DFT results

bond scission of adsorbed CH₂CC that gives CH₂* and C2* on the Al-terminated (10-11) surface of Ni₂Al₃; harmonic transition-state theory on rev-vdW-DF2 (remark: this method missed its lab check on barriers); log₁₀ of the forward rate constant kf (s⁻¹) at 200 °C: 0.4; log₁₀ of the forward rate constant kf (s⁻¹) at 300 °C: 2.7; log₁₀ of the forward rate constant kf (s⁻¹) at 400 °C: 4.3; log10 of the site-normalized backward rate constant in s⁻¹ at unit coverages, 300 °C: 3.8
the reaction Cu(hfac)(cod)* → Cu(hfac)* + cod* on Al-terminated θ-CuAl2(001) precovered with 15.9 Al per nm², 1.83 nm² cell, cod: 1,5-cyclooctadiene, hfac: hexafluoroacetylacetonate; harmonic transition-state theory on r²SCAN+rVV10//rev-vdW-DF2 (remark: the same calculation in rev-vdW-DF2 missed its lab check on clean surfaces' barriers; the surface itself rearranges; the saddle has no imaginary mode on a rigid slab; may be too fast, as any rise to the separated fragments isn't counted); log₁₀ of the forward rate constant kf (s⁻¹) at 200 °C: 7.0; log₁₀ of the forward rate constant kf (s⁻¹) at 300 °C: 8.1; log₁₀ of the forward rate constant kf (s⁻¹) at 400 °C: 8.8
the reaction Al(CH3)3* + MoO2I2* → Al(CH3)3I* + MoO2I* on Mo(111); harmonic transition-state theory on r²SCAN+rVV10//rev-vdW-DF2 (remark: the same calculation in rev-vdW-DF2 missed its lab check on barriers; a bond is so stretched that an adsorbate may be little more than its pieces; the barrier may be far too high, as the path may not begin at the reactant's lowest pose; only an estimate, as no saddle converged; further bonds break past the saddle); log10(kf/s⁻¹) at 200 °C, per site at unit coverages: -24.2; log10(kf/s⁻¹) at 300 °C, per site at unit coverages: -17.8; log10(kf/s⁻¹) at 400 °C, per site at unit coverages: -13.3
H transfer from adsorbed SiH₂Cl₂ to the surface, leaving adsorbed SiHCl₂, on Si-terminated C54-TiSi₂(111) already bearing 4.4 CH₃CH(CH₃)O per square nanometer, slab area 1.36 × 10⁻¹⁴ cm² per cell; harmonic transition-state theory on rev-vdW-DF2 (remark: this method missed its lab check on clean surfaces' barriers; the surface itself rearranges; the layer rearranges into a lower form than its reference; an adsorbed state may be short-lived; the layer has a lower arrangement that the search missed; counts from the reactant's rearranged layer; the top may be too high, as its layer is in a higher form than the reactant's; the search may have missed a lower arrangement of the layer; getting through the layer probably has a higher barrier); log₁₀ of the forward rate constant kf (s⁻¹) at 200 °C: -0.3; log₁₀ of the forward rate constant kf (s⁻¹) at 300 °C: 1.7; log₁₀ of the forward rate constant kf (s⁻¹) at 400 °C: 3.1
reaction Ru(dmbd)(CO)3* → Ru(dmbd)(CO)2* + CO* on Ru(0001) precovered with 3.8 CO per nm², 1.59 nm² cell, dmbd: 2,3-dimethylbutadiene; harmonic transition-state theory on r²SCAN+rVV10//rev-vdW-DF2 (remark: the same calculation in rev-vdW-DF2 missed its lab check on clean surfaces' barriers; a ligand is bound by another atom than usual; an adsorbed state may be short-lived; may be too fast, as any rise to the separated fragments isn't counted); log₁₀ of the forward rate constant kf (s⁻¹) at 200 °C: 8.0; log₁₀ of the forward rate constant kf (s⁻¹) at 300 °C: 8.9; log₁₀ of the forward rate constant kf (s⁻¹) at 400 °C: 9.5
reaction of adsorbed RhCl(PF₃)₂ with adsorbed Si to give adsorbed Rh(PF₃)₂ and adsorbed SiCl on Rh(211) pre-covered with 4.5 Si atoms per nm², slab area 1.78 × 10⁻¹⁴ cm² per cell; harmonic transition-state theory on rev-vdW-DF2 (remark: this method missed its lab check on clean surfaces' barriers; a bond is so stretched that an adsorbate may be little more than its pieces; it may split as it lands; may be too fast, as any rise to the separated fragments isn't counted); log10(kf/s⁻¹) at 200 °C, per site at unit coverages: 4.7; log10(kf/s⁻¹) at 300 °C, per site at unit coverages: 6.1; log10(kf/s⁻¹) at 400 °C, per site at unit coverages: 7.1
reaction of adsorbed Ir(CH₂CHCH₂)(CO)₃ with adsorbed O to give adsorbed Ir(CH₂CHCH₂)(CO)₂ and adsorbed CO₂ on Ir(211) pre-covered with 7.7 O atoms per nm², slab area 1.82 × 10⁻¹⁴ cm² per cell; harmonic transition-state theory on optB88-vdW//rev-vdW-DF2 (remark: the same calculation in rev-vdW-DF2 missed its lab check on clean surfaces' barriers; an adsorbed state may be short-lived; it may split as it lands; the barrier may be too high, as the path starts above the reactants' lowest state; a lower path, on which other bonds change too, may exist; may be too fast, as any rise to the separated fragments isn't counted); log10(kf/s⁻¹) at 200 °C, per site at unit coverages: -1.3; log10(kf/s⁻¹) at 300 °C, per site at unit coverages: 1.0; log10(kf/s⁻¹) at 400 °C, per site at unit coverages: 2.7
(CH₃)₃CN ligand loss from Mo((CH₃)₃CN)(N(CH₃)₂)2* to give Mo(N(CH₃)₂)2* + (CH₃)₃CN* on Si-terminated Mo₅Si₃(110); harmonic transition-state theory on RPBE//rev-vdW-DF2 (remark: no saddle was found on the path); log₁₀ of the forward rate constant kf (s⁻¹) at 200 °C: 8.1; log₁₀ of the forward rate constant kf (s⁻¹) at 300 °C: 9.1; log₁₀ of the forward rate constant kf (s⁻¹) at 400 °C: 9.8; log10 of the site-normalized backward rate constant in s⁻¹ at unit coverages, 300 °C: -1.1